DFT results

mBJ gives Cs₃Rb₂AuSbAs (R3m, No. 160) a hole mass (harmonic mean over directions) of 1.210 m_e.

DFT-PBEsol gives RhPd₃ intermetallic (C2/m, No. 12) a density of 12.27 g/cm³, a mean distance to the nearest neighbour of 2.698 Å, a lattice constant a of 8.997 Å, a lattice constant b of 2.732 Å, a lattice constant c of 4.723 Å and a β of the conventional cell of 100.2 °.

DFT (r2SCAN) predicts that NbWAl6 (Cmmm) has a density of 5.945 g/cm³, a mean distance to the nearest neighbour of 2.676 Å, a lattice constant a of 5.395 Å, a lattice constant b of 16.23 Å, a lattice constant c of 8.397 Å and a mean distance from the W site to its 12 nearest neighbours of 2.778 Å.

DFT-PBEsol gives Cd5MgS3Te3 (Cm) a volume of 28.6 Å³ per atom.

BEEF-vdW predicts that Au₂Ag₆Bi intermetallic (Immm, No. 71) has a formation energy of 0.02 eV per atom.

DFT-PBEsol predicts that Ir₇Ni intermetallic (Fm3̄m, No. 225) (uniaxial [110] strain of +1.5%) has a volume of 13.9 Å³ per atom.

DFT-PBEsol gives TiRh₇ intermetallic (Fm3̄m, No. 225) (under biaxial strain of -2% in the (110) plane) a volume of 13.2 Å³ per atom.

SevenNet-0+D3(BJ) (machine-learned potential) gives GaAl₂Te₃ (gallium aluminum telluride) (C2/m, No. 12) (remark: without LO-TO splitting) a highest zone-center phonon of 362 cm⁻¹.